formula  system  functional  remark  shift of the electron barrier (positive if the effective work function rises) [eV]
O on N's site in a stack of amorphous Al₂O₃ between TiN(001) electrodes  4.2 Å deep in the electrode from interface 1, site with 6 Ti nearest neighbours, areal density 8.6×10¹³ cm⁻²  DFT-PBEsol  one site in one model; only its sign was checked against measurements  0.03